DFT results

Task: estimate the r²SCAN+rVV10 with HSE06 band edges result for Cu6Sn5 (100) on an AlF3 (10-14) substrate (remark: this method failed a lab check: a barrier's change between two metals on one substrate).
Answer: Ec − EF at the interface 2.47 eV and EF − Ev at the interface 8.28 eV

Q: What does r²SCAN+rVV10 give for P4/mbm Nb3B2(100) on Fd-3m TiW(100) [bcc (100)]?
A: The interface separation energy is 5.13 J/m2, the shortest interatomic distance across the interface is 2.37 angstrom and the work function difference (Nb3B2 minus TiW) is -0.35 eV.

Task: estimate the r²SCAN+rVV10 result for SrHg (110) on top of BaSiF6 (11-20).
Answer: shortest interatomic distance across the interface 2.60 angstrom and interface dipole 0.35 eV

Task: estimate the r²SCAN+rVV10 with HSE06 band edges result for I4mm Pb2ZrTiO6(110) [perovskite (100)] on P-4m2 Ga2AsP(100) [zincblende (110)].
Answer: valence band offset ΔEv (positive if lower in Ga2AsP) -2.29 eV